Computed values

## adsorbate-free W(110), surface W atom (bonded to 10 W, and to N and Ta of the adsorbate; 0.2 Å above the adsorbate-free surface's top heavy atom) beside the adsorbed product of the step Ta(NMe2)5 → Ta(NMe2)4* + NMe2*, coverage 0.88 per nm²
r²SCAN on r²SCAN+rVV10 geometries results
remark: the product may have lower forms
Bader charge on W in the ground state: 0.16 e
net Bader charge of the core-ionized tungsten atom, core-hole charge included: -0.45 e